Calculated properties

Task: estimate the HSE06+D3 result for monoclinic TlCl<sub>2</sub>Br (#8) (under 4.5 GPa pressure).
Answer: longest Tl–neighbour distance in the first coordination sphere 2.683 Å and (V − V<sub>0</sub>)/V<sub>0</sub> -18.94 %

Q: What does HSE give for monoclinic Tl<sub>3</sub>TeBr (#12) (ε<sub>biax</sub> = +3% in the (100) plane)?
A: The longest Tl–neighbour distance in the first coordination sphere is 3.871 Å and the ε<sub>⊥</sub> (normal to the (100) plane) is -4.621 %.

Task: estimate the r²SCAN result for KTlTeSe4 (Cm) (+0.8% biaxial strain in the (001) plane).
Answer: longest Tl–neighbour distance in the first coordination sphere 3.910 Å and ε<sub>⊥</sub> (normal to the (001) plane) -0.616 %